Simulation summary

[DFT-PBE] chalcopyrite CuInSe2 (space group I-42d), Se_In^{×} defect, 32-atom cell: mean outward relaxation of the nearest neighbours around the defect = 0.072 Å, maximum host-atom displacement Δr_max = 0.147 Å
[DFT-PBEsol] Na2PbO2 (space group P212121), neutral O vacancy (next to 5 Na and 1 Pb), 40-atom cell: mean outward relaxation of the nearest neighbours around the defect = 0.112 Å, maximum host-atom displacement Δr_max = 0.192 Å
[DFT-PBE] CsCl-type MnHg (space group Pm-3m), Hg_Mn^{×} defect, 32-atom cell: mean outward relaxation of the nearest neighbours around the defect = 0.082 Å, maximum host-atom displacement Δr_max = 0.082 Å
[DFT-PBEsol] LaYPd5Zn5 (space group P3m1), Vac_Pd^{×} defect (next to 6 Pd and 2 Zn), 36-atom cell: mean outward relaxation of the nearest neighbours around the defect = -0.129 Å, maximum host-atom displacement Δr_max = 0.248 Å
[DFT-PBE] Fe2CoNi5 (space group Pmmm), Fe_Co^{×} defect, 32-atom cell: mean outward relaxation of the nearest neighbours around the defect = 0.010 Å, maximum host-atom displacement Δr_max = 0.024 Å
[rev-vdW-DF2] MoSeTe (space group P-6m2), neutral Se vacancy, 24-atom cell: mean outward relaxation of the nearest neighbours around the defect = -0.023 Å, maximum host-atom displacement Δr_max = 0.040 Å
[DFT-PBE] Ge4Si3C (space group P3m1), Ge_Si^{×} defect (site 3 of 3), 32-atom cell: mean outward relaxation of the nearest neighbours around the defect = 0.035 Å, maximum host-atom displacement Δr_max = 0.038 Å
[DFT (r2SCAN)] ordered Hf0.25Zr0.5Ti0.25O2 (space group Cm), Vac_O^{×} defect (site 7 of 8), 36-atom cell: mean outward relaxation of the nearest neighbours around the defect = 0.024 Å, maximum host-atom displacement Δr_max = 0.100 Å
[DFT-PBE] HfZrO4 (space group Cmmm), neutral Hf vacancy, 24-atom cell: mean outward relaxation of the nearest neighbours around the defect = 0.253 Å, maximum host-atom displacement Δr_max = 0.597 Å
[DFT (LDA)] InAlS3 (space group P6_3/mmc), Vac_Al^{×} defect, 30-atom cell: mean outward relaxation of the nearest neighbours around the defect = -0.029 Å, maximum host-atom displacement Δr_max = 0.051 Å
[DFT-PBE] NiCo2S4 (space group I4_1/amd), Co_Ni^{×} defect, 28-atom cell: mean outward relaxation of the nearest neighbours around the defect = -0.038 Å, maximum host-atom displacement Δr_max = 0.038 Å
[DFT-PBE] ordered Sn0.2Si0.8C (space group P3m1), Vac_Si^{×} defect (site 1 of 4), 30-atom cell: mean outward relaxation of the nearest neighbours around the defect = 0.348 Å, maximum host-atom displacement Δr_max = 0.403 Å
[DFT (r2SCAN)] YIn3N4 (space group Pm-3m), neutral Y vacancy, 32-atom cell: mean outward relaxation of the nearest neighbours around the defect = 0.063 Å, maximum host-atom displacement Δr_max = 0.067 Å
[DFT-PBE] Mn5O8 (space group C2/m), Vac_Mn^{×} defect (site 1 of 3), 26-atom cell (remark: doubtful: this method may have relaxed the cell to another structure than the given one): mean outward relaxation of the nearest neighbours around the defect = 0.101 Å, maximum host-atom displacement Δr_max = 0.228 Å
[DFT-PBE] WZ AlAs, Vac_As^{×} defect, 48-atom cell: mean outward relaxation of the nearest neighbours around the defect = -0.262 Å, maximum host-atom displacement Δr_max = 0.322 Å
[DFT-PBEsol] Li2ZrTeO6 (space group R3), Zr_Te^{×} defect, 40-atom cell: mean outward relaxation of the nearest neighbours around the defect = 0.130 Å, maximum host-atom displacement Δr_max = 0.185 Å